* LaTiNbO6 [C2], N substituting for O (site 2 of 6), 1 in 24: SevenNet-0 (machine-learned potential) energy of substitution 4.51 eV